| crystal | symmetry | case | theory | remark | E$_{form}$ [eV] |
|---|---|---|---|---|---|
| zirconium chloride (ZrCl$_4$) | P2/c, No. 13 | neutral vacant chlorine site (Va$_{\mathrm{Cl}}$) (2-fold site), 30-atom cell, Zr-rich | optB88-vdW | - | 1.41 |
| InGaAlAs3 | P1 | neutral Al-on-Ga antisite (site 2 of 2), 24-atom cell, from the pure elements | PET-OMat-S+D3(BJ) (machine-learned potential) | - | -0.25 |
| KAgTe | P4/nmm, No. 129 | neutral tellurium-on-silver antisite (Te$_{\mathrm{Ag}}$), 24-atom cell, from the pure elements | GGA-PBEsol | - | 1.55 |
| ordered Sn$_{0.125}$Si$_{0.375}$Ge$_{0.5}$ | Pmm2, No. 25 | neutral tin-on-germanium antisite (Sn$_{\mathrm{Ge}}$) (next to 2 Si and 2 Sn), 32-atom cell, from the pure elements | PET-MAD-S 1.6 (machine-learned potential) | - | 0.53 |
| Ga2AlPAs2 | I-4m2 | neutral Al vacancy, 30-atom cell, from the pure elements | LDA | doubtful: it includes the strain energy of another functional's geometry | 3.89 |
| galena (PbS) | Fm-3m | neutral S vacancy, 32-atom cell, Pb-rich | GGA-PBE | - | 0.95 |
| phenacite-type trigermanium tetranitride | - | neutral vacant germanium site (Va$_{\mathrm{Ge}}$), 28-atom cell, Ge-rich | GGA-PBE | doubtful: it includes the strain energy of another functional's geometry | 8.03 |
| cubic scandium(III) fluoride | - | neutral vacant fluorine site (Va$_{\mathrm{F}}$), 32-atom cell, Sc-rich | r²SCAN | - | 1.15 |
| RuIr | P$\bar{6}$m2, No. 187 | neutral vacant iridium site (Va$_{\mathrm{Ir}}$), 36-atom cell, Ru-rich | MACE-MPA-0 (machine-learned potential) | - | 2.40 |
| ordered W$_{0.75}$Mo$_{0.25}$S$_{0.25}$Se$_{1.75}$ | P3m1, No. 156 | neutral vacant selenium site (Va$_{\mathrm{Se}}$) (site 2 of 7), 36-atom cell, from the pure elements | r²SCAN+D3(BJ) | - | 3.19 |
| GaAlN2 | P3m1 | neutral Ga-on-Al antisite, under -2% of biaxial strain in the (0001) plane, 36-atom cell, from the pure elements | GGA-PBEsol | - | 1.81 |
| B2 NiMn | Pm$\bar{3}$m, No. 221 | neutral vacant manganese site (Va$_{\mathrm{Mn}}$), 32-atom cell, Ni-rich | PET-OMat-S (machine-learned potential) | - | 1.37 |
| SrAl2Si2 | P-3m1 | neutral Si-on-Al antisite, 30-atom cell, from the pure elements | PET-OMat-S (machine-learned potential) | - | 0.65 |
| Cs$_2$MnTe$_2$ | C2/c, No. 15 | neutral hydrogen interstitial (H$_{\mathrm{i}}$), 30-atom cell, from the pure elements | r²SCAN+rVV10 | doubtful: it includes the strain energy of another functional's geometry | 1.02 |
| In$_2$GaAs$_3$ | Cm, No. 8 | neutral vacant indium site (Va$_{\mathrm{In}}$) (site 3 of 4), 36-atom cell, from the pure elements | MACE-MPA-0 (machine-learned potential) | - | 2.02 |
| GST225 (Ge$_2$Sb$_2$Te$_5$) | Cm, No. 8 | neutral vacant tellurium site (Va$_{\mathrm{Te}}$) (site 4 of 5), 36-atom cell, from the pure elements | r²SCAN+rVV10 | doubtful: it includes the strain energy of another functional's geometry | 1.72 |
| ordered Mo$_3$Ga$_{0.5}$Al$_{0.5}$ | Pm$\bar{3}$, No. 200 | neutral aluminum-on-gallium antisite (Al$_{\mathrm{Ga}}$), 32-atom cell, from the pure elements | GGA-PBE | doubtful: it includes the strain energy of another functional's geometry | -0.33 |
| ordered HfGe$_{0.5}$Si$_{0.5}$O$_4$ | I$\bar{4}$, No. 82 | neutral vacant oxygen site (Va$_{\mathrm{O}}$) (next to 1 Si), 24-atom cell, from the pure elements | vdW-DF-cx | doubtful: it includes the strain energy of another functional's geometry | 6.22 |
| rock-salt scandium(III) nitride | - | neutral vacant nitrogen site (Va$_{\mathrm{N}}$), 54-atom cell, Sc-rich | SevenNet-0 (machine-learned potential) | - | -0.79 |
| ordered W$_{0.75}$Mo$_{0.25}$S$_2$ | Pmm2, No. 25 | neutral vacant tungsten site (Va$_{\mathrm{W}}$) (site 3 of 3), 24-atom cell, from the pure elements | PBE+D3(BJ) | - | 6.44 |
| Ge$_2$Si | P$\bar{1}$, No. 2 | neutral vacant germanium site (Va$_{\mathrm{Ge}}$) (site 2 of 4), 24-atom cell, Ge-rich | PET-MAD-S 1.6 (machine-learned potential) | - | 3.00 |
| AlGaO$_3$ | R3c, No. 161 | neutral aluminum-on-gallium antisite (Al$_{\mathrm{Ga}}$), 40-atom cell, from the pure elements | PW91 | doubtful: it includes the strain energy of another functional's geometry | -3.22 |
| lautite (CuAsS) | Pnma, No. 62 | neutral sulfur-on-copper antisite (S$_{\mathrm{Cu}}$), 24-atom cell, from the pure elements | PET-MAD-S 1.6 (machine-learned potential) | - | 2.25 |
| W4MoS10 | Cm | neutral Mo-on-S antisite (site 2 of 10), 30-atom cell, from the pure elements | rVV10 | - | 5.00 |
| Al$_3$PAs$_2$ | Imm2, No. 44 | neutral vacant aluminum site (Va$_{\mathrm{Al}}$) (next to 2 As and 2 P), 30-atom cell, from the pure elements | vdW-DF2 | doubtful: it includes the strain energy of another functional's geometry | 4.44 |
| ordered In$_{0.5}$Ga$_{1.5}$O$_3$ | Cm, No. 8 | neutral vacant oxygen site (Va$_{\mathrm{O}}$) (site 2 of 6), 30-atom cell, from the pure elements | TPSS | doubtful: it includes the strain energy of another functional's geometry | 3.93 |
| cubic palladium diselenide | - | neutral vacant palladium site (Va$_{\mathrm{Pd}}$), 24-atom cell, Pd-rich | MACE-MPA-0 (machine-learned potential) | - | 0.68 |
| Hf$_2$CN | R$\bar{3}$m, No. 166 | neutral vacant hafnium site (Va$_{\mathrm{Hf}}$), 28-atom cell, from the pure elements | GGA-PBEsol | - | 5.61 |
| MgGeFe$_4$O$_8$ | F$\bar{4}$3m, No. 216 | neutral vacant oxygen site (Va$_{\mathrm{O}}$) (next to 3 Fe and 1 Mg), 28-atom cell, from the pure elements | WC | doubtful: it includes the strain energy of another functional's geometry | 3.65 |
| HfZrCN | R3m, No. 160 | neutral vacant hafnium site (Va$_{\mathrm{Hf}}$), 28-atom cell, from the pure elements | r²SCAN | - | 5.46 |
| ordered Sn$_{0.5}$Ge$_{0.25}$Si$_{0.25}$ | P$\bar{4}$m2, No. 115 | neutral vacant germanium site (Va$_{\mathrm{Ge}}$), under +0.5% of biaxial strain in the (001) plane, 32-atom cell, from the pure elements | SevenNet-0 (machine-learned potential) | - | 0.86 |
| VWMo$_2$Si$_8$ | I$\bar{4}$m2, No. 119 | neutral vacant silicon site (Va$_{\mathrm{Si}}$) (next to 3 Mo, 5 Si and 2 W), 24-atom cell, from the pure elements | GGA-PBE | - | 2.88 |